Computed values

At the r2SCAN meta-GGA level, Mg3Ag4In2Ga2 [P-3m1, trigonal] (remark: metallic, and in good metals electrons carry most of the heat) shows a bulk over shear modulus of 3.77, a longitudinal sound speed of 3.63 km/s, a transverse sound speed of 1.61 km/s, a mean sound speed of 1.81 km/s, a Debye temperature of 199 K and a minimum lattice thermal conductivity of 0.52 W/(m K).
According to r2SCAN meta-GGA, Zr2Au [I4/mmm, tetragonal] (remark: metallic, and in good metals electrons carry most of the heat) has a bulk over shear modulus of 2.70, a longitudinal sound speed of 4.38 km/s, a transverse sound speed of 2.18 km/s, a mean sound speed of 2.45 km/s, a Debye temperature of 264 K and a minimum lattice thermal conductivity of 0.64 W/(m K).